Computed values

Within r²SCAN+rVV10, a gain peak (mostly the Si-H stretch of SiH bonded to three Si) in the infrared difference spectrum (after less before, reacting groups only, field normal to the surface, 20 cm-1 line width) of the step SbH3(g) → SbH2* + H* (at the two atoms of one dimer (bare Si and bare Si)) on adsorbate-free Si(001)-(2x1) (A_cell = 2.4 nm²) (remark: the product may have lower forms) is found to have a harmonic vibrational frequency of 2162 1/cm.

Within rev-vdW-DF2, the band of the rock of CH3 bonded to N (mixed with the antisymmetric deformation of CH3 bonded to N; the highest in wavenumber of 3 such; one mode per cell) at the reacting site after the step SiMe3(NMe2) → SiMe3* + NMe2* on bare α-Al2O3(0001) (1.4 nm² cell) (remark: such values missed their lab check in r2SCAN+rVV10; the product may have lower forms) is found to have a harmonic vibrational frequency of 1240 1/cm.